Calculated properties

Within N12, a neutral Y vacancy in YSc4AlN6 (Pmm2) (48-atom cell, from the pure elements) (remark: doubtful: it includes the strain energy of another functional's geometry) is found to have a formation enthalpy of 8.15 eV.
The (10-11) surface of Ta2N (P-31m) (6.7 Å film) was studied in DFT (PBEsol), where its surface formation energy equals 3.16 J/m².
Barium-site cesium (Cs_Ba) in Ba3 Ge1 O5 (P-43m) (site fraction 1/12) was studied in r2SCAN meta-GGA, where its net μ_spin per cell equals 1 Bohr magnetons and its maximum site-projected spin moment equals 0.479 Bohr magnetons.
A neutral Ti vacancy in TiNb3C2N2 (R3m) (32-atom cell) was studied in DFT-LDA, where its average DOS within approximately ±0.4 eV of the Fermi level equals 0.339 states/eV per atom.
Within optB88-vdW, CaCoNiGe2 (I-4m2) (remark: doubtful: it includes the strain energy of another functional's geometry) is found to have a formation energy per atom of -0.50 eV per atom.
Ca1 Sc1 Se2 (P4/nmm) was studied in DFT (PBEsol), where its average DOS within approximately ±0.4 eV of the Fermi level equals 0.386 states/eV per atom.
Within HSE06 hybrid DFT, the (100) surface of HfNiGe (Pnma) (12.9 Å film) is found to have an electron work function of 4.57 eV.
A neutral H interstitial in MgY3Sc3Se8 (R-3m) (30-atom cell, from the pure elements) was studied in DFT (PBEsol), where its formation enthalpy equals 0.26 eV.
Within HSE06 hybrid DFT, oxygen-site nitrogen (N_O) (next to 2 Pt) in Ca2 O4 Pt1 (Pbam) (site fraction 1/16) is found to have a lattice constant a of 5.732 Å, a unit-cell parameter b of 9.561 Å, a lattice parameter c of 3.202 Å, a ⟨d⟩ from the doped site to its 2 NNs of 1.990 Å and a change in average atomic volume of 0.328 %.
A neutral P interstitial in RaIn2P2 (P63/mmc) (30-atom cell) was studied in r2SCAN meta-GGA, where its maximum atomic displacement in the host lattice equals 0.093 Å.
Within DFT-LDA, a (010)-oriented surface of Pb5 S2 Se1 Te2 (C2/m) (slab thickness = 6.5 Å) is found to have an IP of 4.49 eV.
Within DFT (PBEsol), a (001)-oriented surface of In5 Sn2 (C2/m) (slab thickness = 7.4 Å) is found to have an average nearest-neighbor distance of 3.126 Å, an extent of the slab's atomic coordinates along the surface normal of 6.091 Å and a shortest interatomic contact of 3.110 Å.